Calculations on indium germanate (space group P43212, #96) (constrained to the Y2Ge2O7 lattice) with DFT (r2SCAN) yield a mean distance to the nearest neighbour of 1.858 Å and a mean distance from the In site to its 7 nearest neighbours of 2.323 Å.